PBEsol predicts that zinc germanium nitride (P21/c) has a formation energy of -0.41 eV per atom. rSCAN predicts that VTi3O8 (P-4m2) (remark: doubtful: it includes the strain energy of another functional's geometry) has a formation energy of -3.18 eV per atom. PBE predicts that Ge7Si (Amm2) has a formation energy of 0.01 eV per atom. MACE-MPA-0 (machine-learned potential) gives Al2LiNaSe4 (C2221) a formation energy of -1.04 eV per atom. vdW-DF-cx predicts that PtCrS4 (P2/m) (remark: doubtful: it includes the strain energy of another functional's geometry) has a formation energy of -0.62 eV per atom. r²SCAN+D3(BJ)-ATM gives SnCdMg3SiO8 (R3m) a formation energy of -2.46 eV per atom. PBEsol gives Cu3Au (P-6m2) a formation energy of 0.08 eV per atom. As measured, Cu3Au (phase not stated) has a formation enthalpy of -6.84 kcal/mol (298.15 K). LDA gives PbGe5 (P3m1) (remark: doubtful: it includes the strain energy of another functional's geometry) a formation energy of 0.16 eV per atom. MACE-MPA-0+D3(BJ) (machine-learned potential) predicts that PdLi2H4 (I4/mmm) has a formation energy of -0.38 eV per atom. PBEsol gives SnInPd3Ni3 (Pmm2) a formation energy of 0.11 eV per atom. PBEsol predicts that InNiPdSn (P3m1) has a formation energy of -0.01 eV per atom. PBEsol gives tetrataenite (FeNi) (initial space group Cmmm) (remark: doubtful: it includes the strain energy of another functional's geometry) a formation energy of -0.05 eV per atom. r2SCAN gives Ge2SeTe (P4/mmm) a formation energy of -0.03 eV per atom. WC predicts that Ni3Pt4CoSi8 (Pm) (remark: doubtful: it includes the strain energy of another functional's geometry) has a formation energy of -0.63 eV per atom. MACE-MPA-0+D3(BJ) (machine-learned potential) predicts that BeCd4Zn3Te8 (Pm) has a formation energy of -0.33 eV per atom. PET-OMat-S (machine-learned potential) predicts that Co3PdGe4 (Pm) has a formation energy of -0.26 eV per atom.